DFT results

Formula  Space group  Method  Remark  MgGaAlO4–ZnGaAlO4 mixing energy (Imma endmembers as reference) [meV per atom]
MgZnGa2Al2O8  Imm2  B3PW91  doubtful: it includes the strain energy of another functional's geometry  -1.393